WMoC (P3m1) was studied in WC, where its electronic DOS in a window of about ±0.2 eV centered on the Fermi energy equals 0.456 states/eV per atom and its avg. Fermi velocity v_F equals 6.662 10⁵ m/s.

Within DFT (LDA), yttrium scandium aluminum nitride (YScAlN3) (C2/m, #12) (remark: doubtful: the gap is so narrow that the bands may be inverted) is found to have a directionally averaged hole effective mass (harmonic mean) of 0.419 m_e.

NaZnF3 (Pm-3m) was studied in DFT (PBE), where its lattice parameter a equals 4.058 Å, its ρ_calc equals 3.613 g/cc, its average nearest-neighbor distance equals 2.197 Å and its mean bond length at the Na site for 12-fold coordination equals 2.869 Å.

A W atom occupying a Sc lattice site (W_Sc) in scandium indium aluminum oxide (ScInAl2O6) (R3, #146) (substituted fraction x = 1/4) was studied in AM05, where its total spin magnetic moment of the cell equals 2.926 Bohr magnetons and its largest on-site spin moment equals 1.301 Bohr magnetons.

A neutral Si vacancy (next to 6 Ni, 1 Pd and 2 Ru) in Ru4PdNi3Si4 (Pm) (24-atom cell, from the pure elements) was studied in DFT (PBEsol), where its ΔE_f equals 3.61 eV.

A Cl atom occupying an O lattice site (Cl_O) (site 1 of 3) in ordered Mg0.8Zn0.2O (Immm, #71) (substituted fraction x = 1/25) was studied in DFT (PBEsol), where its computed largest E_g near the Fermi energy equals 3.021 eV and its computed gap between the highest occupied and lowest unoccupied levels equals 0.000 eV.

θ-Ga2Cu (P4/mmm, #123) was studied in DFT (r2SCAN), where its electronic DOS in a window of about ±0.4 eV centered on the Fermi energy equals 0.217 states/eV per atom.

A 2D slab of molybdenum telluride (MoTe2) was studied in DFT (PBE), where its WF equals 4.47 eV.

A (100)-oriented surface of Sn2Pb3SeTe4 (I4mm, #107) (4.5-Å-thick slab) was studied in DFT (PBEsol), where its surface energy per unit area equals 0.25 J/m².

A Hg atom occupying an Al lattice site (Hg_Al) (next to 6 Al and 6 Ti) in titanium niobium aluminum carbide (TiNbAlC) (P-6m2, #187) (substituted fraction x = 1/8) was studied in PET-OMat-S (machine-learned potential), where its substitution energy equals 0.63 eV.

Within DFT (PBEsol), a (11-20)-oriented surface of barium nitride (Ba2N) (R-3m, #166) (9.8-Å-thick slab) is found to have a WF of 2.19 eV.

Within DFT (PBEsol), a neutral Zn vacancy (V_Zn) (site 1 of 3) in Zn3Cd3S5Se (P3m1, #156) (36 atoms per supercell) (remark: doubtful: the moment doesn't fit the electron count, so bands are partly filled on this k-mesh) is found to have a total spin magnetic moment of the cell of 1.111 Bohr magnetons and a largest on-site spin moment of 0.137 Bohr magnetons.